Calculated properties

noncrystalline SiO2 surface with 4.1 OH per 100 Å², etch step (*O)3SiCl + HCl(g) → (*O)2SiCl2 + *OH (HCl breaking the Si-O back bond), at the Si that starts bonded to O at 1.61, O at 1.62, O at 1.64 and Cl at 2.04 Å, whose 1.64 Å bond breaks, 1.45 nm² cell by r²SCAN+rVV10 (remark: not checked against measurements; one patch of a glass that a learned potential made; one site of one small amorphous model; the reference surface relaxed to a lower form; the surface is metastable, as it has a lower form) -> adsorption energy before reaction (negative if bound) -0.46 eV, reaction energy (from the separated reactants to the product) -0.63 eV, reaction energy (from the separated reactants to the product, at the best site found) -0.99 eV
amorphous phase of In-Ga-Zn-O with 2:1:1 cation stoichiometry, O atom (bonded to 1 In, 1 Ga and 1 Zn; 3.63 Å from the defect) at an O vacancy (charge +2; the missing O was bonded to 1 In, 1 Ga and 1 Zn; nearest metals Ga at 2.1 Å, Zn at 2.1 Å, In at 2.3 Å, In at 3.7 Å and In at 3.8 Å) by r2SCAN meta-GGA (remark: not checked against measurements; a learned potential made the glass; without the cell's charged background, about 0.2 eV higher per unit of positive charge; with the core hole its sign may differ) -> initial-state O 1s binding-energy shift (relative to its element's mean in the defect-free film) -0.09 eV, initial-state O 1s binding-energy shift (relative to the same atom without the defect) 0.19 eV
an isolated pair of neutral Ne and P atoms, lowest electronic state found, relative to the separate atoms by scalar-relativistic MP2 (remark: not checked against measurements) -> interaction energy (0.1 Å apart) 11158.6 eV, interaction energy (0.125 Å apart) 7837.3 eV, interaction energy (0.15 Å apart) 5792.6 eV, interaction energy (0.2 Å apart) 3447.8 eV, interaction energy (0.25 Å apart) 2179.9 eV, interaction energy (0.3 Å apart) 1442.5 eV
nitrided SiO2 film on the polar 4H-SiC surfaces, Si atom (bonded to 3 O at 1.62 to 1.63 Å and 1 C at 1.88 Å; 1.1 Å into the amorphous SiO2 from the interface at the C face (000-1) of 4H-SiC) in a stack by r²SCAN ΔSCF on HSE06 geometries (remark: atoms' shifts narrowly missed their lab check; one small model of the interface; the frozen core made Si's shifts 12% too large in test molecules; includes this model's interface dipole) -> core-level Si 2p binding-energy shift (relative to the mean line inside the 4H-SiC) 2.05 eV
outward diffusion of B at the Ru/Si-terminated CsCl-type RuSi(110) surface, 1.4 B atoms/nm², from its most stable site up to 2.15 Å deep to that on the surface by r²SCAN+rVV10 on rescaled rev-vdW-DF2 geometries (remark: not checked against measurements; a host atom moved far off its site) -> overall barrier (without zero-point energy) 0.01 eV
baddeleyite-type hafnium dioxide, boron at an interstitial site, charge +3, C1 symmetry, local vibrational mode: the 3rd highest of 3, mostly of atoms other than the defect's B by HSE06 at r²SCAN's lattice (remark: its lab check passed, but had no case like this; the structure may be metastable in r2SCAN; may lie within the host's longitudinal optical band) -> harmonic wavenumber 872 cm-1
gold in #225, freestanding 0.48-nm-thick (111)-oriented thin film, 2 atomic layers, 300 K, current along [1-21] by PBEsol + non-self-consistent spin-orbit coupling on rescaled r²SCAN geometries (remark: not checked against measurements) -> ballistic conductance per width 5.73 G₀/nm, ballistic conductance per cross-sectional area 0.941 ×10¹⁵ S/m², ratio to the bulk's ballistic conductance per area 1.07, ratio to the bulk's conductivity (at the same constant relaxation time) 1.05
amorphous Si3N4 with surface densities of 4.3 NH2 and 4.3 NH per nm², reaction N-H* + Hf(NEtMe)4 → N-Hf(NEtMe)3* + HNEtMe (Hf(NEtMe)4 = tetrakis(ethylmethylamido)hafnium), 2.33 nm² cell, gas at 10 Pa by transition-state theory on HSE06-D3(BJ)//r²SCAN+rVV10 (remark: r2SCAN+rVV10 missed its lab check on sticking probabilities; its edge-sharing tetrahedra may be unusually reactive; one patch of a glass that a learned potential made; the slab has a lower form) -> Arrhenius activation energy of the reaction from the adsorbed state (250 °C) 0.38 eV, log10 of the rate constant of the reaction from the adsorbed state in s⁻¹ (250 °C) 8.9, log10 of the reverse rate constant in s⁻¹ (250 °C) 9.2, log10 of the reaction probability per collision (250 °C) -0.6